Calculated properties

* Pd12W (0 0 1) (#204), d_slab = 3.7 Å: BLYP density of states N(E) averaged over approximately E_F ± 0.2 eV 1.191 states/eV per atom
* In4GaP2As3 (C2), (100) surface, 18.7 Å film: HISS EA 3.42 eV
* In3Sb3Sc10 (#189), Mn_Sc center (next to 3 In, 3 Sb and 2 Sc), 1/20 substitution: PBEsol a-axis lattice constant 8.324 Å, c 5.919 Å, mean dopant–neighbour distance over the 8 closest atoms 2.888 Å, per-atom volume change ΔV/V_0 -1.645 %
* Bi3Cs3S3SeTe2 (#8): r2SCAN+rVV10 (remark: doubtful: it includes the strain energy of another functional's geometry) heat of formation -0.87 eV per atom
* PdAuCu2In4Sn8 (C2/m): MS-B86bl density of states N(E) averaged over approximately E_F ± 0.4 eV 0.448 states/eV per atom
* SrCa2Pt9 (R-3m), Zr substituting for Sr, 1 in 4: r2SCAN substitution energy 0.80 eV
* BiLa3S2 (#164): LDA (VWN) density of states N(E) averaged over approximately E_F ± 0.2 eV 0.516 states/eV per atom
* H5MgRb3 (#140), Au_Mg center, 1/4 substitution: mTASK total magnetic moment per cell 1.028 μB, largest atomic spin magnetic moment 0.244 μB